Task: estimate the PET-MAD-S 1.6 (machine-learned potential) result for Hf5SnC6 (No. 189) (remark: doubtful: the cell and its end members may not have kept one structure).
Answer: energy of mixing from SnC and HfC in the P63mc structure 64.55 meV/atom